DFT results

- Im-3m K(110) on Pm-3m RuAl(110): r2SCAN+rVV10 work of separation 1.20 J/m^2, minimum interfacial distance 2.98 Å, work function difference (K minus RuAl) -2.37 eV
- Pm-3m BaZrO3(110)/Fm-3m HfO2(110) stack, coincidence cell 2: r2SCAN+rVV10 work of separation 2.46 J/m^2, minimum interfacial distance 1.99 Å, potential step due to the interface dipole -0.0365 eV